DFT results

When Cd substituting for Zn (site 2 of 2) in HgZn3Se4 in Pmn21 (16.7% Cd) is calculated with HISS+SOC, the calculated max. energy gap near EF is 1.842 eV and the calculated occupied-unoccupied gap is 1.842 eV.
When LuRe2 (P63/mmc) is measured, a = 5.335, c = 8.717 Å (MgZn2 type (C14)). When LuRe2 in P63/mmc, No. 194 is calculated with r2SCAN meta-GGA, the a-axis lattice constant is 5.340 Å, the lattice constant c is 8.702 Å, the mass per unit volume is 16.92 g/cm3, the average nearest-neighbour interatomic distance is 2.781 Å and the minimum atomic pair distance r_min is 2.597 Å.
We ran r2SCAN meta-GGA on Hf4ZnN2 in P21/m and found that its a-axis lattice constant is 3.302 Å, its lattice parameter b is 11.42 Å and its lattice constant c is 5.763 Å.
When Co3Ga2Mn in Cmmm, No. 65 is calculated with DFT (PBEsol), the a-axis lattice constant is 3.969 Å, the lattice parameter b is 11.89 Å, the lattice constant c is 2.881 Å, the mass per unit volume is 9.068 g/cm3, the average nearest-neighbour interatomic distance is 2.429 Å and the minimum atomic pair distance r_min is 2.407 Å.
We ran DFT (PBEsol) on the RhS4Ti2 (0 0 1) surface in C2/m, No. 12 (10.4 Å thick film) and found that its density of states N(E) averaged over approximately EF ± 0.2 eV is 0.552 states/eV per atom.
We ran r²SCAN+rVV10 on the (101) surface of MnAu4Ag in P4/mmm (12.5 Å film) (remark: not the ground state; doubtful: it includes the strain energy of another functional's geometry) and found that its γ_surf is 1.57 J/m2.
When a neutral Zn antisite on the Sn site (Zn_Sn) (site 2 of 4) in a sheet of MgO6Sn4Zn (relative to the pure elements, supercell of 36 atoms) is calculated with MACE-MPA-0 (machine-learned potential), the ΔEf is 0.29 eV.
We ran HSE06 hybrid DFT on the BrClHTl (0 1 0) surface in Cm, No. 8 (12.5 Å thick film) and found that its calculated energy band gap is 4.36 eV.
We ran DFT (PBEsol) on PtRu6 in R-3m, No. 166 and found that its density of states N(E) averaged over approximately EF ± 0.2 eV is 1.088 states/eV per atom.
We ran HSE06 hybrid DFT on the (11-20) surface of Hf2ZrVN4 in R3m (7.9 Å film) and found that its work function φ is 3.30 eV.
When the CrN5Ti2Zr2 (1 1 0) surface in I4/mmm, No. 139 (4.4 Å thick film) is calculated with r2SCAN meta-GGA, the average nearest-neighbour interatomic distance is 2.103 Å, the film thickness (nucleus to nucleus) is 2.335 Å and the minimum atomic pair distance r_min is 2.047 Å.
When a neutral Li monovacancy (V_Li) in LiMnNaS2 in P1, No. 1 (relative to the pure elements, supercell of 30 atoms) is calculated with WC (remark: doubtful: it includes the strain energy of another functional's geometry), the ΔEf is 2.97 eV.
We ran HSE12s on the InNi3 (0001) surface in P63/mmc, No. 194 (8.3 Å thick film) and found that its density of states N(E) averaged over approximately EF ± 0.2 eV is 0.263 states/eV per atom, its electron spin polarization in an energy window around EF is -13.88 % and its largest atomic spin magnetic moment is 0.988 μB.
When Ag2BiK4Sb in Amm2, No. 38 is calculated with WC (remark: doubtful: it includes the strain energy of another functional's geometry), the heat of formation is -0.35 eV per atom.
When Cd-site Sb (Sb_Cd) in CdMg2S4Zn in I-42m, No. 121 (site fraction 1/5) is calculated with DFT (PBEsol), the calculated max. energy gap near EF is 1.183 eV and the calculated occupied-unoccupied gap is 0.277 eV.
We ran DFT (PBEsol) on Ge-site Cd (Cd_Ge) in orthorhombic magnesium germanium nitride (site fraction 1/8) and found that its substitution energy is 5.55 eV.
We ran r2SCAN meta-GGA on the Nb8Ta3 (0 0 1) surface in C2/m, No. 12 (18.6 Å thick film) and found that its work function φ is 3.78 eV.
When Ru2NiCuAl2 in P4mm is calculated with BEEF-vdW, the density of states N(E) averaged over approximately EF ± 0.4 eV is 0.905 states/eV per atom.
We ran rev-vdW-DF2 on Sc substituting for Hf in 1T-HfTe2 in P-3m1 (1 in 9) (remark: doubtful) and found that its density of states N(E) averaged over approximately EF ± 0.4 eV is 0.250 states/eV per atom.
We ran r2SCAN meta-GGA on Cs2Rb2SSe4Te in Cm, No. 8 and found that its direction-averaged hole mass mh (harmonic mean) is 2.254 mₑ and its mixing enthalpy with respect to Cm Rb4TeSSe4 and Cm Cs4TeSSe4 is 5.613 meV/atom.
We ran r²SCAN+rVV10 on Mo3Se3Te5Ti in P1, No. 1 and found that its density of states N(E) averaged over approximately EF ± 0.4 eV is 0.421 states/eV per atom.
We ran PET-OMAD-S (machine-learned potential) on SnGe4C in Cm and found that its lowest zone-center optical phonon frequency (negative if imaginary) is 62.78 1/cm.
We ran DFT-LDA on the Ag5Cu (11-20) surface in P-3m1, No. 164 (8.5 Å thick film) (remark: doubtful) and found that its work function φ is 4.65 eV.
When N5Sc6 in C2/m, No. 12 is calculated with r2SCAN meta-GGA, the heat of formation is -2.02 eV per atom.